Calculated properties

[rigid-ion Morse (force field)] stishovite (silica) in No. 136 (remark: doubtful): energy relative to the Pna21 structure = 190.0 meV/atom
[DFT-LDA] magnesium silicon nitride in No. 166: energy relative to the Pna21 structure = 203.7 meV/atom
[DFT (PBEsol)] zinc germanium nitride in No. 14: energy relative to the Pna21 structure = 91.59 meV/atom
[DFT (PBE)] lithium gallate in No. 123: energy relative to the Pna21 structure = 229.7 meV/atom